Computed values

Calculations on ordered Hf0.75Zr0.25 [Pmm2, No. 25] (same cell size and shape as Sc3Zr) with hybrid DFT (HSE06) yield a density of states N(E) averaged over approximately EF ± 0.2 eV of 0.519 states/eV per atom and a mean Fermi velocity ⟨vF⟩ of 5.365 10⁵ m/s.

Calculations on ordered In1.5Al0.5Te3 [R3, No. 146] with PBEsol+D3 yield a density of states N(E) averaged over approximately EF ± 0.2 eV of 0.100 states/eV per atom.

With DFT (r2SCAN), we obtain for the Ti-Ir-Pt compound Ti3Ir2Pt [P4/mmm, No. 123] ((001) in-plane biaxial strain of -1.2%) a density of states N(E) averaged over approximately EF ± 0.2 eV of 0.912 states/eV per atom, an elastic strain energy of 5.687 meV atom⁻¹ and an average in-plane normal stress (+ tensile, − compressive) of -5.121 GPa.

With DFT (PBEsol), we obtain for the Ni-Cu-Zn compound Ni2CuZn [C2/m, No. 12] a density of states N(E) averaged over approximately EF ± 0.2 eV of 0.720 states/eV per atom, a mean Fermi velocity ⟨vF⟩ of 4.004 10⁵ m/s, a G_VRH of 70.60 GPa, a Hill Young's modulus EH of 188.0 GPa, a maximum spin magnetic moment on a single atom of 0.044 μ_B and a VRH Poisson's ratio of 0.332.

With DFT (r2SCAN), we obtain for Ti3Ir2PdGaAl2 [Amm2, No. 38] a density of states N(E) averaged over approximately EF ± 0.2 eV of 0.264 states/eV per atom.

With DFT-LDA, we obtain for the Mg-Ag-Al compound Mg2AgAl [P6_3/mmc, No. 194] (same cell size and shape as Mg2PdAl) a density of states N(E) averaged over approximately EF ± 0.2 eV of 0.273 states/eV per atom.

With SCAN, we obtain for the Os-Cu-Al compound OsCuAl [P4/nmm, No. 129] a density of states N(E) averaged over approximately EF ± 0.2 eV of 0.453 states/eV per atom.

Calculations on Hf2NbS3Te3 [P3m1, No. 156] with rVV10+SOC yield a density of states N(E) averaged over approximately EF ± 0.2 eV of 0.537 states/eV per atom.

With MS-B86bl, we obtain for titanium nitride (Ti4N5) [I4/m, No. 87] a density of states N(E) averaged over approximately EF ± 0.2 eV of 0.220 states/eV per atom.

Calculations on yttrium zirconium nitride (Y3ZrN4) [Cmmm, No. 65] with hybrid DFT (HSE06) yield a density of states N(E) averaged over approximately EF ± 0.2 eV of 0.130 states/eV per atom.

With DFT (r2SCAN), we obtain for the Sc-Ti-Ag compound ScTiAg8 [P4/m, No. 83] a density of states N(E) averaged over approximately EF ± 0.2 eV of 0.291 states/eV per atom.

With DFT (PBEsol), we obtain for InGa2Si [Pmmm] (remark: doubtful: the k-mesh, or the interpolation on it, may be too coarse) a density of states N(E) averaged over approximately EF ± 0.2 eV of 0.417 states/eV per atom and a mean Fermi velocity ⟨vF⟩ of 9.608 10⁵ m/s.

With MS2, we obtain for the La-Rh-In compound La3Rh2In3 [P-62m, No. 189] a density of states N(E) averaged over approximately EF ± 0.2 eV of 0.701 states/eV per atom.

Calculations on Cu2VTeS3 [Cm, No. 8] (+1.5% (001) biaxial strain, out-of-plane dimension fixed) with revTPSS yield a density of states N(E) averaged over approximately EF ± 0.2 eV of 0.562 states/eV per atom.

With MS2, we obtain for cobalt nickel silicide (Co3NiSi4) [R3, No. 146] a density of states N(E) averaged over approximately EF ± 0.2 eV of 0.387 states/eV per atom.

With DFT (r2SCAN), we obtain for L12 TiIr3 [Pm-3m] (-1% biaxial strain in the (111) plane) a density of states N(E) averaged over approximately EF ± 0.2 eV of 0.632 states/eV per atom, a mean Fermi velocity ⟨vF⟩ of 5.024 10⁵ m/s, an elastic strain energy of 6.798 meV atom⁻¹ and an average in-plane normal stress (+ tensile, − compressive) of -7.837 GPa.

With DFT (PBEsol), we obtain for ordered Ba0.5Ca0.5NiSi [P4mm, No. 99] a density of states N(E) averaged over approximately EF ± 0.2 eV of 0.713 states/eV per atom, a G_VRH of 21.42 GPa, a Hill Young's modulus EH of 51.22 GPa, an elastic stiffness constant C11 of 103.1 GPa, an elastic stiffness constant C12 of 2.88 GPa and an elastic stiffness constant C13 of 20.22 GPa.

Calculations on MgSc2CSn [P4/mmm, No. 123] with hybrid DFT (HSE06) yield a density of states N(E) averaged over approximately EF ± 0.2 eV of 0.079 states/eV per atom, a G_VRH of 86.07 GPa, a Hill Young's modulus EH of 200.5 GPa, an elastic stiffness constant C11 of 227.1 GPa, an elastic stiffness constant C12 of 39.67 GPa and an elastic stiffness constant C13 of 44.63 GPa.

With DFT (PBEsol), we obtain for the Pd-Au compound Pd4Au [Immm, No. 71] a density of states N(E) averaged over approximately EF ± 0.2 eV of 1.818 states/eV per atom, a G_VRH of 47.92 GPa, a Hill Young's modulus EH of 133.0 GPa, a VRH Poisson's ratio of 0.388, a polycrystalline longitudinal elastic wave velocity vl of 4.365 km/s and a shear sound speed (polycrystalline) of 1.866 km/s.

Calculations on Cu3Au-type MnNi3 (uniaxial strain ∥ [001]: +1%) with DFT-LDA yield a density of states N(E) averaged over approximately EF ± 0.2 eV of 1.316 states/eV per atom, a mean Fermi velocity ⟨vF⟩ of 2.142 10⁵ m/s, a spin polarisation in the vicinity of the Fermi level of 16.59 % and a maximum spin magnetic moment on a single atom of 3.059 μ_B. As measured, unstrained MnNi3 (Pm-3m) has an ordered moment of 3.18 μB (powder, for Mn, ordered, W = 0.905, neutron diffraction).

With rVV10, we obtain for Nb5VMo2 [C2] a density of states N(E) averaged over approximately EF ± 0.2 eV of 1.044 states/eV per atom.

With r2SCAN+rVV10, we obtain for scandium tantalum titanium phosphide (ScTaTi2P2) [I4mm, No. 107] a density of states N(E) averaged over approximately EF ± 0.2 eV of 0.413 states/eV per atom.

With hybrid DFT (HSE06), we obtain for HfMoGe4 [C2/m] a density of states N(E) averaged over approximately EF ± 0.2 eV of 0.252 states/eV per atom.

With r2SCAN+D3(BJ), we obtain for the Zn-Cu compound Zn5Cu4 [I4/mmm, No. 139] (pressure: 16 GPa) a density of states N(E) averaged over approximately EF ± 0.2 eV of 0.195 states/eV per atom.